- one Ir atom adsorbed on Si(111) with each topmost Si atom capped by a single F: r2SCAN+rVV10 (remark: an idealized termination) shortest distance to an Si atom at the transition state of the lowest-barrier hop 2.21 Å, adatom z coordinate at the saddle point of the easiest hop, with the clean surface's topmost atom at z = 0 -0.68 Å, magnitude of the adatom's Hirshfeld spin moment at the transition state of the lowest-barrier hop 0.44 μ_B
- single aluminum adatom on the bare NiSi(010) surface indexed in the Pnma setting with b as the smallest lattice parameter: r2SCAN+rVV10 (remark: the thin slab distorts; the surface is metastable, as it has a lower form) shortest distance to an Si atom at the transition state of the lowest-barrier hop 2.36 Å, adatom z coordinate at the saddle point of the easiest hop, with the clean surface's topmost atom at z = 0 1.38 Å, q$_{Bader}$ at the saddle point of the easiest hop 1.23 e, magnitude of the adatom's Hirshfeld spin moment at the transition state of the lowest-barrier hop 0.00 μ_B